First-principles data

## Ba2Rh2Si3Ge3 [C2, #5]
r2SCAN meta-GGA results
minimum first-shell coordination distance d_min of Si: 2.394 Å
maximum first-shell bond length around silicon: 2.706 Å

## SiSSe [C2/m, #12]
HSE06+D3 results
minimum first-shell coordination distance d_min of Si: 2.130 Å
maximum first-shell bond length around silicon: 2.270 Å